Simulation summary

According to r2SCAN meta-GGA, Ba$_{3}$Zn$_{4}$Si$_{2}$(100) (C2/m) (outermost layer a half-occupied layer of Ba, subsurface Zn and Si) has an electron work function of 2.56 eV.
According to r2SCAN meta-GGA, ordered ScSe$_{0.75}$S$_{0.25}$(010) (Cmmm) (outermost layer Sc$_{2}$SeS, subsurface Sc) has an electron work function of 2.78 eV.
At the r2SCAN meta-GGA level, ErCd$_{3}$(010) (Cmcm) (outermost layer Cd, subsurface Er) shows an electron work function of 3.60 eV.
According to r2SCAN meta-GGA, Cu$_{2}$ZnGeTe$_{2}$S$_{2}$(001) (Fmm2) (outermost layer a half-occupied layer of Te, subsurface 2 Cu) has an electron work function of 4.98 eV.
According to r2SCAN meta-GGA, Ir$_{2}$Al$_{5}$(10$\bar{1}$1) (P6$_{3}$/mmc) (outermost layer Al, subsurface Al and 2 Ir) has an electron work function of 4.35 eV.
According to r2SCAN meta-GGA, the (111) surface of Mn7Pd9 (I4/mmm) (ending in Mn7Pd9 over Mn7Pd9) has an electron work function of 4.56 eV.
According to r2SCAN meta-GGA, RhAuIn$_{4}$(001) (P4/mmm) (outermost layer Au, subsurface 2 In) has an electron work function of 4.33 eV.
According to r2SCAN meta-GGA, TiRuGe(110) (Ima2) (outermost layer Ti, subsurface RuGe) has an electron work function of 3.80 eV.
At the r2SCAN meta-GGA level, L21 Pd$_{2}$ZrAl(100) (outermost layer ZrAl, subsurface 2 Pd) shows an electron work function of 3.71 eV.
According to r2SCAN meta-GGA, YFe$_{4}$Al$_{8}$(101) (I4/mmm) (outermost layer YFe$_{2}$Al$_{2}$, subsurface Al) has an electron work function of 3.86 eV.
According to r2SCAN meta-GGA, the (001) surface of Ba3Sn5 (Cmcm) (ending in half a plane of Ba over Sn) has an electron work function of 2.57 eV.
According to r2SCAN meta-GGA, La$_{4}$Ni$_{2}$Zn$_{3}$(001) (P2/m) (outermost layer a half-occupied layer of Zn, subsurface Zn) has an electron work function of 3.72 eV.